Computed values

When the transition state of the gas-phase abstraction BBr3 + SiH3 → BBr2 + SiH3Br (doublet path) is calculated with ωB97X-D3(BJ), the magnitude of the imaginary frequency is 162 cm-1, the B-Si distance (additional bond between the two reactants) is 2.56 Å, the B-Si Mayer bond order (additional bond between the two reactants) is 0.31, the total Hirshfeld charge on the first reactant's atoms is -0.07 e and the net spin population on the first reactant's atoms is 0.80.
When the gas-phase silylation TS for SiCl4 + SiHCl3 → Si2Cl6 + HCl (S = 0 pathway) is calculated with ωB97X-D3(BJ), the magnitude of the imaginary frequency is 1060 cm-1, the Si-H distance (additional bond between the two reactants) is 1.70 Å, the Si-H Mayer bond order (additional bond between the two reactants) is 0.28, the Cl-Si distance (additional bond between the two reactants) is 3.38 Å, the Cl-Si Mayer bond order (additional bond between the two reactants) is 0.13 and the total Hirshfeld charge on the first reactant's atoms is -0.13 e.
We ran ωB97X-D3(BJ) on the transition state of the gas-phase abstraction TiF4 + SiH3 → TiF3 + SiH3F (doublet path) and found that its magnitude of the imaginary frequency is 211 cm-1, its Ti-Si distance (additional bond between the two reactants) is 2.74 Å, its Ti-Si Mayer bond order (additional bond between the two reactants) is 0.49, its total Hirshfeld charge on the first reactant's atoms is -0.20 e and its net spin population on the first reactant's atoms is 0.52.
When the transition state of the gas-phase silylation Ni(CH2CHCH2)Cp + SiH2Cl2 → Ni(SiHCl2)Cp + CH3CHCH2 (singlet path) is calculated with ωB97X-D3(BJ), the magnitude of the imaginary frequency is 747 cm-1, the Ni-H distance (additional bond between the two reactants) is 1.42 Å, the Ni-H Mayer bond order (additional bond between the two reactants) is 0.60, the C-Si distance (additional bond between the two reactants) is 2.96 Å, the C-Si Mayer bond order (additional bond between the two reactants) is 0.14 and the total Hirshfeld charge on the first reactant's atoms is 0.09 e.
We ran ωB97X-D3(BJ) on the transition state of the gas-phase reaction HfCpCl3 + Si(OCH3)(OSiH3)3 → Hf(CH3O)CpCl2 + SiCl(OSiH3)3 (singlet path; second reactant: a molecular model of a methoxy group; surface modeled: silica) (remark: another of the model's groups binds in the highest saddle, which may lie too low) and found that its magnitude of the imaginary frequency is 80 cm-1, its Hf-O distance (additional bond between the two reactants) is 2.33 Å, its Hf-O Mayer bond order (additional bond between the two reactants) is 0.29 and its total Hirshfeld charge on the first reactant's atoms is 0.01 e.
We ran ωB97X-D3(BJ) on the saddle point for the gas-phase SiCl(CH3)3 + HCOOH → SiCl(CH3)2(OCHO) + CH4 protonolysis reaction (S = 0 pathway) and found that its magnitude of the imaginary frequency is 1143 cm-1 and its total Hirshfeld charge on the first reactant's atoms is 0.04 e.
When the transition state of the gas-phase reaction Hf(CH3O)(MeCp)2(CH3) + Si(NH2)4 → Hf(MeCp)2(CH3)(NH2) + Si(NH2)3(OCH3) (singlet path, step 1 of 2; second reactant: a molecular model of an amino group; surface modeled: silicon nitride) is calculated with ωB97X-D3(BJ), the magnitude of the imaginary frequency is 91 cm-1 and the total Hirshfeld charge on the first reactant's atoms is -0.05 e.
When the first-order saddle point on the gas-phase ligand-exchange pathway from MoO2F2 + SiH2Cl2 to MoH(O)2F + SiHCl2F (S = 0 pathway) is calculated with ωB97X-D3(BJ), the magnitude of the imaginary frequency is 87 cm-1, the Mo-Si distance (additional bond between the two reactants) is 2.84 Å, the Mo-Si Mayer bond order (additional bond between the two reactants) is 0.24, the Mo-Cl distance (additional bond between the two reactants) is 3.13 Å, the Mo-Cl Mayer bond order (additional bond between the two reactants) is 0.15 and the total Hirshfeld charge on the first reactant's atoms is -0.04 e.
We ran ωB97X-D3(BJ) on the transition state of the gas-phase oxidative addition Mo(CH2CHCH2)Cp(CO) + SiH2Cl2 → Mo(CH2CHCH2)(SiH2Cl)CpCl(CO) (S = 0 pathway) and found that its magnitude of the imaginary frequency is 121 cm-1, its C-Si distance (additional bond between the two reactants) is 2.66 Å, its C-Si Mayer bond order (additional bond between the two reactants) is 0.17 and its total Hirshfeld charge on the first reactant's atoms is 0.06 e.
We ran ωB97X-D3(BJ) on the saddle point for the gas-phase Rh(CH2CHCH2)3 + H2O2 → Rh(CH2CHCH2)2(OOH) + CH3CHCH2 protonolysis reaction (S = 0 pathway) and found that its magnitude of the imaginary frequency is 1266 cm-1 and its total Hirshfeld charge on the first reactant's atoms is 0.10 e.
We ran ωB97X-D3(BJ) on the transition state of the gas-phase abstraction Pt(CH3)2(cod) + OH → Pt(cyclo[CH2CH2CHCHCH2CHCHCH])(CH3)2 + H2O (doublet path; cod: 1,5-cyclooctadiene) and found that its magnitude of the imaginary frequency is 796 cm-1, its total Hirshfeld charge on the first reactant's atoms is 0.11 e and its net spin population on the first reactant's atoms is 0.33.
When the first-order saddle point on the gas-phase ligand-exchange pathway from Al(CH3)2Cl + SiH2Cl2 to Al(CH3)Cl2 + SiH2ClCH3 (S = 0 pathway) is calculated with ωB97X-D3(BJ), the magnitude of the imaginary frequency is 190 cm-1, the Al-Si distance (additional bond between the two reactants) is 2.80 Å, the Al-Si Mayer bond order (additional bond between the two reactants) is 0.16 and the total Hirshfeld charge on the first reactant's atoms is 0.05 e.